{"formula": "nickel–zinc neutral-atom pair in isolation", "case": "lowest electronic state found, interaction energy divided by the bare nuclear Coulomb repulsion", "xc": "scalar-relativistic r2SCAN", "remark": "not checked against measurements", "screening function (2 Å apart)": -5.79e-05, "screening function (2.2 Å apart)": -0.000138}
{"formula": "aqueous conversion of [Hg(C3H3O4)(OH)(H2O)2] (seesaw, singlet, ligand bound by 1 carboxyl O, protonated at carboxyl O) to [Hg(C3H3O4)(OH)(H2O)3] (square pyramidal, singlet, ligand bound by 1 carboxyl O, protonated at carboxyl O)", "case": "balanced by liquid water; ligand, in any protonation state: malonate", "xc": "ωB97M-V/SMD//B3LYP-D4 with 12 explicit outer waters and a learned potential's vibrations", "remark": "not checked against measurements; unsure by about 10 kJ/mol", "standard Gibbs energy change at 25 °C [kJ/mol]": 19.0}